BaLaPd₂P₂ (C2/m); PBEsol; density of states within about 0.4 eV of the Fermi level: 0.322 states/eV per atom
Ba2RuSnO6 (P4/mmm); HSE06 (remark: doubtful); lowest optical phonon at the zone centre (negative if imaginary): 95.03 cm⁻¹
HfWMo₂Te₈ (C2); r2SCAN+rVV10; lowest optical phonon at the zone centre (negative if imaginary): 55.76 cm⁻¹
TiTaN2 (Pmmn); WC; density of states within about 0.2 eV of the Fermi level: 0.389 states/eV per atom
CdGaAlSTe₃ (P1); r2SCAN; volume: 30.5 Å³ per atom
PdInSn (Cmmm); PBEsol; density of states within about 0.2 eV of the Fermi level: 0.369 states/eV per atom; shear modulus (Hill average): 29.39 GPa; Young's modulus (Hill average): 78.54 GPa; Drude plasma energy (mean over directions): 5.730 eV; resistivity times mean free path, ρλ (mean over directions): 12.94 10⁻¹⁶ Ω m²; Poisson's ratio (Hill average): 0.336
TiAlO₃ (R-3), +1% equibiaxial strain in (0001), other strain components zero; PBEsol; lowest optical phonon at the zone centre (negative if imaginary): 28.71 cm⁻¹
Sr₂CoZnO₂Se₂ (P3m1), -1% uniaxial deformation along [11-20]; HSE06 (remark: not the ground state); lowest optical phonon at the zone centre (negative if imaginary): 53.19 cm⁻¹
chalcopyrite ZnSnN2 (I-42d); TASK; theoretical band gap: 0.85 eV
Al₄Te₃S (Cm); rVV10; volume: 29.8 Å³ per atom
Rn (P63/mmc), at 3 GPa; r2SCAN+D3(BJ); lowest optical phonon at the zone centre (negative if imaginary): 30.51 cm⁻¹
Nb₃Al₅ (Cmmm); SevenNet-0 (machine-learned potential) (remark: doubtful: it relaxed to a cell whose proportions differ from the given one's by over 8%; without LO-TO splitting); top optical phonon: 333 cm⁻¹
Ge₇C (Amm2); LDA; density of states within about 0.2 eV of the Fermi level: 0.124 states/eV per atom
Ba3SrCaO5 (Cm); HSEsol+SOC (remark: doubtful); hole mass (harmonic mean over directions): 0.913 m_e
TiSi₃C₄ (P-4m2); r2SCAN (remark: without LO-TO splitting); top optical phonon: 874 cm⁻¹
Ir₂In₃ (P-3m1); PBEsol; resistivity at 300 K: 17.5 μΩ cm